First-principles data

α-cristobalite SiO2(101) with 4.9 single silanols per nm², those unreacted O-H bonds that were held in place (5 per cell) around the step O-H* + RuCp2 → O-Ru(C5H5)* + CpH, 1.6 nm² cell / finite-field PBEsol (remark: not checked against measurements; each bond is taken as a local mode) / total IR intensity of their stretching modes before the reaction step (electric field normal to the surface): 35 km/mol
Si(100)-(2×1), with one H on each dimer atom, those unreacted Si-H bonds that were held in place (5 per cell) around the step Si-H* + Si(nPr)Cl3 → Si-Si(nPr)Cl2* + HCl, 1.2 nm² cell / finite-field PBEsol (remark: not checked against measurements; the product may have lower forms; each bond is taken as a local mode) / total IR intensity of their stretching modes after the reaction step (electric field normal to the surface): 40 km/mol